compound, space group, experimental value, functional, result
MgGa2ZrN4, R3m, -, PBEsol, mass density 5.39 g/cm³
NaSH·H2O, Cc, -, r2SCAN, "maximum thickness-mode coupling k_t² for longitudinal bulk acoustic waves 14.0 %; largest e_33 over all crystal orientations 0.44 C/m2; largest transverse piezoelectric stress coefficient e31,f of a film clamped in plane 0.42 C/m2; maximum energy harvesting figure of merit e31,f²/ε 4.3 GPa; maximum thickness-shear electromechanical coupling coefficient k² 16.3 %"
rock salt lanthanum monoantimonide, Fm-3m, bulk modulus = 71.5 GPa, "r2SCAN+rVV10, Reuss's bound at 300 K", bulk modulus in the Reuss approximation at T = 300 K from the r2SCAN meta-GGA 55 GPa
CrTeCl, I41md, -, HSE06, computed electronic band gap 1.1 eV
ThO(CO3) (thorium oxycarbonate), Pmm2, -, "r2SCAN, of the electrons alone", birefringence 0.071; refractive index n 1.734
PbIBr (lead bromoiodide), R-3m, -, r2SCAN+rVV10, magnetic moment per atom 0.0 μB per atom
K2O6TiU, C2/m, -, r2SCAN, energy relative to competing phases 12 meV atom⁻¹
BaF4S2Y2, I4mm, -, optB86b-vdW, mass density 4.77 g/cm³